{"compound": "Cr₈CN₃", "space_group": "C222", "method": "MACE-MPA-0 (machine-learned potential)", "shear modulus (Hill average) [GPa]": 86.91, "Young's modulus (Hill average) [GPa]": 230.1, "highest zone-centre vibration of the computed cell [cm⁻¹]": 603.4, "Poisson's ratio (Hill average)": 0.324, "longitudinal speed of sound in a polycrystal [km/s]": 7.005, "transverse speed of sound in a polycrystal [km/s]": 3.578}
{"compound": "Al3P2As", "space_group": "P3m1", "system": "(11-20) surface, 3.9 Å film", "method": "PBE+D3(BJ)", "remark": "doubtful: it includes the strain energy of another functional's geometry", "surface energy [J/m2]": 0.88}
{"compound": "NaBiS₂ (sodium bismuth sulfide)", "space_group": "Fdd2", "system": "(100) facet, 9.9 Å thick film", "method": "HSE06@PBE", "ionization energy [eV]": 5.16}
{"compound": "In2Al3P5", "space_group": "Imm2", "method": "PBEsol", "static dielectric constant": 11.8}